Computed values

At the PBEsol level, ordered Ga0.5Al0.5As (space group P3m1, #156) shows a mean atomic volume of 22.8 Å^3/atom.

According to PW91, TiSiN2O (space group Cc, #9) (remark: doubtful) has an electron band mass of 3.72 m0.

At the r2SCAN+rVV10 level, a Sn-on-Ga substitution in ordered In0.5Ga0.5P (space group Pmn21, #31) (-2.25% (001) epitaxial strain, dopant fraction 1/8) (remark: doubtful: it includes the strain energy of another functional's geometry) shows a substitutional energy of 2.07 eV.

According to HSE06@PBE, the (010) facet of fergusonite lutetium tantalate (space group C2/c, #15) (16.3 Å thick film) has a calculated minimum direct band gap of 5.499 eV.